DFT results

At the DFT-HSE06 level, a Nb dopant on a Ga site in GaN (q = +1, 1 unpaired spin) (remark: from a small supercell, whose images affect the defect strongly) shows a nearest-neighbor Nb–N distance of 1.97 Å, a radial force constant of the shortest Nb–N pair of 13.6 eV/Å², a distance from Nb to each of its 2nd to 3rd closest N neighbors of 2.00 Å, a radial force constant k<sub>r</sub> between Nb and each of the 2nd to 3rd closest neighbouring N atoms of 11.4 eV/Å², a distance between Nb and its 4th closest N neighbour of 2.05 Å and a Nb–N stretching force constant for the 4th nearest N atom of 10.4 eV/Å².